Calculated properties

NbSnS2Se2 [C2/m] / HSE06+D3(BJ) (remark: without LO-TO splitting) / ω_max(Γ) 331 1/cm
Pb2Cd2S3Se [Pmm2] / MACE-MPA-0 (machine-learned potential) (remark: without LO-TO splitting) / ω_max(Γ) 228 1/cm
K2AgCl [Cmcm] / SevenNet-0 (machine-learned potential) (remark: doubtful: it relaxed to a cell whose proportions differ from the given one's by over 8%; without LO-TO splitting) / ω_max(Γ) 147 1/cm
neptunium [P4/nmm], +3.6% biaxial strain in the (001) plane, other dimensions held / SevenNet-l3i5 (machine-learned potential) (remark: without LO-TO splitting) / ω_max(Γ) 112 1/cm
C18H8N4O2 [P21/c], at 4 GPa / r2SCAN+D3(BJ) (remark: without LO-TO splitting) / ω_max(Γ) 3258 1/cm
Hf2MnCo3 [R-3m] / DFT-r2SCAN (remark: doubtful; without LO-TO splitting) / ω_max(Γ) 342 1/cm
Ti2MoGa2 [P4/mbm] / PET-OMat-S (machine-learned potential) (remark: without LO-TO splitting) / ω_max(Γ) 344 1/cm
Zr3TaSe8 [R-3m] / rVV10 (remark: without LO-TO splitting) / ω_max(Γ) 248 1/cm